| crystal | space group | functional | result |
|---|---|---|---|
| W2CrB2 | P4/mbm | r²SCAN | mean Bader basin volume (W) 13.0 Å³; mean Bader basin volume (Cr) 9.4 Å³; mean Bader basin volume (B) 8.7 Å³ |
| PdZn2 | C2/c | r²SCAN | mean Bader basin volume (Pd) 17.4 Å³; mean Bader basin volume (Zn) 12.3 Å³ |
| MgPd4In | Cmmm | r²SCAN | mean Bader basin volume (Mg) 5.4 Å³; mean Bader basin volume (Pd) 18.6 Å³; mean Bader basin volume (In) 15.8 Å³ |
| Sr11Ca | P4/mmm | r²SCAN | mean Bader basin volume (Sr) 53.8 Å³; mean Bader basin volume (Ca) 79.3 Å³ |
| MgIn2Ga6 | P6/mmm | r²SCAN | mean Bader basin volume (Mg) 7.1 Å³; mean Bader basin volume (In) 23.0 Å³; mean Bader basin volume (Ga) 21.9 Å³ |
| C11H16BrClNOPt | P-1 | r²SCAN+rVV10 | mean Bader basin volume (Cl) 30.5 Å³ |
| MoSi2-type OsAl2 | - | r²SCAN | mean Bader basin volume (Os) 30.3 Å³; mean Bader basin volume (Al) 5.5 Å³ |
| Nd(HSeO3)(SeO3)·2H2O | P212121 | r²SCAN+rVV10 | mean Bader basin volume (Nd) 15.9 Å³; mean Bader basin volume (H) 1.8 Å³; mean Bader basin volume (Se) 16.9 Å³; mean Bader basin volume (O) 16.4 Å³ |
| YCu2In5 | Immm | r²SCAN | mean Bader basin volume (Y) 19.9 Å³; mean Bader basin volume (Cu) 18.1 Å³; mean Bader basin volume (In) 23.4 Å³ |
| BaNi4O8 | R-3m | r²SCAN+U | mean Bader basin volume (Ba) 27.7 Å³; mean Bader basin volume (Ni) 7.2 Å³; mean Bader basin volume (O) 13.1 Å³ |
| NaTlF4 | P3121 | r²SCAN | mean Bader basin volume (Na) 8.2 Å³; mean Bader basin volume (Tl) 14.3 Å³; mean Bader basin volume (F) 14.2 Å³ |
| C25H32N2O7 | P1 | r²SCAN+rVV10 | mean Bader basin volume (C) 8.4 Å³; mean Bader basin volume (H) 6.7 Å³; mean Bader basin volume (O) 14.6 Å³; mean Bader basin volume (N) 13.7 Å³ |
| DyFeB4 | Pbam | r²SCAN | mean Bader basin volume (Dy) 13.2 Å³; mean Bader basin volume (Fe) 9.8 Å³; mean Bader basin volume (B) 8.6 Å³ |
| Ca5Ag2N2 | C2/m | r²SCAN+rVV10 | mean Bader basin volume (Ca) 17.4 Å³; mean Bader basin volume (Ag) 43.1 Å³; mean Bader basin volume (N) 25.2 Å³ |
| ordered MoSe0.5S1.5 | P3m1 | r²SCAN+rVV10 | mean Bader basin volume (Mo) 12.7 Å³; mean Bader basin volume (Se) 22.9 Å³; mean Bader basin volume (S) 21.2 Å³ |
| Hf2ZrNi | P4/mmm | r²SCAN | mean Bader basin volume (Hf) 19.1 Å³; mean Bader basin volume (Zr) 19.6 Å³; mean Bader basin volume (Ni) 18.4 Å³ |
| aluminium oxide | C2/c | r²SCAN | mean Bader basin volume (Al) 3.3 Å³; mean Bader basin volume (O) 13.1 Å³ |
| K3TlP2O7 | C2221 | r²SCAN | mean Bader basin volume (K) 19.8 Å³; mean Bader basin volume (Tl) 29.8 Å³; mean Bader basin volume (P) 3.0 Å³; mean Bader basin volume (O) 17.3 Å³ |
| HfAg2Zn3 | P6/mmm | r²SCAN | mean Bader basin volume (Hf) 17.4 Å³; mean Bader basin volume (Ag) 18.6 Å³; mean Bader basin volume (Zn) 14.9 Å³ |
| Sr6N3Cl2F | P-3m1 | r²SCAN | mean Bader basin volume (Sr) 18.8 Å³; mean Bader basin volume (N) 22.1 Å³; mean Bader basin volume (Cl) 31.2 Å³; mean Bader basin volume (F) 17.3 Å³ |
| A-site-ordered perovskite DyCu3Fe4O12 | - | r²SCAN+U | mean Bader basin volume (Dy) 12.8 Å³; mean Bader basin volume (Cu) 9.1 Å³; mean Bader basin volume (Fe) 7.2 Å³; mean Bader basin volume (O) 10.9 Å³ |
| KAgCd2Br6 | C2/c | r²SCAN+rVV10 | mean Bader basin volume (K) 21.0 Å³; mean Bader basin volume (Ag) 24.3 Å³; mean Bader basin volume (Cd) 21.3 Å³; mean Bader basin volume (Br) 39.2 Å³ |
| Cs2CrCl5 | P4/mmm | r²SCAN+U+rVV10 | mean Bader basin volume (Cs) 36.2 Å³; mean Bader basin volume (Cr) 9.2 Å³; mean Bader basin volume (Cl) 30.2 Å³ |
| Li3NiCo2O6 | C2/m | r²SCAN+U | mean Bader basin volume (Li) 2.8 Å³; mean Bader basin volume (Ni) 7.4 Å³; mean Bader basin volume (Co) 7.0 Å³; mean Bader basin volume (O) 11.2 Å³ |
| SrGaSn | P-6m2 | r²SCAN | mean Bader basin volume (Sr) 21.4 Å³; mean Bader basin volume (Ga) 28.2 Å³; mean Bader basin volume (Sn) 36.3 Å³ |
| Sr6Au2N3Cl | P-3m1 | r²SCAN | mean Bader basin volume (Sr) 18.9 Å³; mean Bader basin volume (Au) 37.1 Å³; mean Bader basin volume (N) 22.2 Å³; mean Bader basin volume (Cl) 31.5 Å³ |
| ordered In0.5Al0.5N | Pmc21 | r²SCAN | mean Bader basin volume (In) 14.5 Å³; mean Bader basin volume (Al) 4.0 Å³; mean Bader basin volume (N) 16.3 Å³ |
| C8H6N2S3 | P21/c | r²SCAN+rVV10 | mean Bader basin volume (C) 9.8 Å³; mean Bader basin volume (H) 4.7 Å³; mean Bader basin volume (N) 15.2 Å³; mean Bader basin volume (S) 28.0 Å³ |
| MgTi4Te8 | R-3m | r²SCAN+rVV10 | mean Bader basin volume (Mg) 6.5 Å³; mean Bader basin volume (Ti) 11.3 Å³; mean Bader basin volume (Te) 38.4 Å³ |
| CaPdAl3 | P21/m | r²SCAN | mean Bader basin volume (Ca) 14.7 Å³; mean Bader basin volume (Pd) 32.5 Å³; mean Bader basin volume (Al) 16.4 Å³ |
| CuMgP2O7 | P-1 | r²SCAN+U | mean Bader basin volume (Cu) 10.0 Å³; mean Bader basin volume (Mg) 5.2 Å³; mean Bader basin volume (P) 2.8 Å³; mean Bader basin volume (O) 14.7 Å³ |
| Na2PbUO6 | R3 | r²SCAN | mean Bader basin volume (Na) 8.6 Å³; mean Bader basin volume (Pb) 13.9 Å³; mean Bader basin volume (U) 14.2 Å³; mean Bader basin volume (O) 15.4 Å³ |